α-cristobalite SiO2(101) slab with 4.9 single Si–OH groups per square nanometer of surface, reaction O-Si(SiCl3)Cl2* + Me2NNH2 → O-Si(SiCl3)Cl(NHNMe2)* + HCl (co-reactant's ligand exchange; following O-H* + Si2Cl6 → O-Si(SiCl3)Cl2* + HCl; the grafted Si is bonded to one O of the surface; SiCl3 = trichlorosilyl), 1.63 nm² cell | HSE06-D3(BJ)//r2SCAN+rVV10 (remark: not checked against measurements) | adsorption energy before reaction (negative if bound): -0.93 eV | reaction energy (from the separated reactants to the separated products): -0.01 eV | reaction energy (from the separated reactants to the separated products, at the best site found): -0.13 eV | reaction energy (from the separated reactants to the adsorbed products, before desorption): -0.45 eV | desorption energy of the gaseous product: 0.44 eV